Computed values

At the HISS level, Y6PSe3S2 (space group C2/m, monoclinic) shows a density of states within about 0.4 eV of the Fermi level of 0.305 states/eV per atom.
At the PBEsol level, the (10-10) surface of In3Sb2 (space group P-3m1) (4.2 Å film) shows a surface energy of 0.64 J/m2.
According to PET-MAD-S 1.6 (machine-learned potential), the (10-10) facet of Zr4CN3 (space group P-3m1, trigonal) (13.8 Å film) has a surface energy of 2.40 J/m2.
According to optB86b-vdW, RuNi6Zn (space group P4/mmm, tetragonal) has a density of states within about 0.4 eV of the Fermi level of 1.408 states/eV per atom.
According to PBEsol+SOC, the (100) surface of MgMnSi (space group P4/nmm) (3.8 Å film) has a work function of 4.22 eV.
According to LDA, a V_Nb (q = 0) center (site 2 of 2) in Nb2WSe2Te4 (space group P3m1, trigonal) (36-atom cell) has a density of states within about 0.4 eV of the Fermi level of 0.516 states/eV per atom.
According to PBEsol, a Ru_Ni center in BaNiO3 (space group P63mc, hexagonal) (1 in 6) has a net spin moment of the cell of 2 μB and a largest spin moment on one atom of 1.128 μB.
At the optB88-vdW level, a Co_Ta center in orthorhombic LaTaO4 (1 in 4) shows a net spin moment of the cell of 2 μB and a largest spin moment on one atom of 1.197 μB.
At the r2SCAN level, Zn3SSe2 (space group I-4m2, tetragonal) shows a calculated widest gap near the Fermi level of 2.062 eV and a calculated gap between filled and empty levels of 2.062 eV.
At the HSE06 level, Cu2CaSiTe4 (space group Fmm2, orthorhombic) shows a calculated band gap of 1.78 eV.
At the PBEsol level, the (10-10) facet of Ti5Si (space group R32, rhombohedral) (8.6 Å film) shows a density of states within about 0.2 eV of the Fermi level of 1.277 states/eV per atom.
At the SevenNet-l3i5 (machine-learned potential) level, BaNi2Si (space group P63/mmc, hexagonal) shows a volume of 20.1 Å³/atom.
At the PBEsol level, a V_Ag (q = 0) center in SrAgSi (space group P63/mmc, hexagonal) (24-atom cell, from the pure elements) shows a formation energy of 1.48 eV.
At the PET-OMat-S (machine-learned potential) level, V2MoFe (space group Pmma, orthorhombic) shows a shear modulus (Hill average) of 81.28 GPa, a Young's modulus (Hill average) of 215.3 GPa, a highest zone-centre vibration of the computed cell of 304.8 cm⁻¹, a Poisson's ratio (Hill average) of 0.324, a longitudinal speed of sound in a polycrystal of 6.272 km/s and a transverse speed of sound in a polycrystal of 3.198 km/s.
At the LDA level, the (0001) facet of Pt2In3 (space group P-3m1, trigonal) (16.6 Å film) shows a density of states within about 0.2 eV of the Fermi level of 0.268 states/eV per atom.
According to r2SCAN, Na2CrO4 (space group I-42m, tetragonal) has a mean electron effective mass of 3.21 m_e.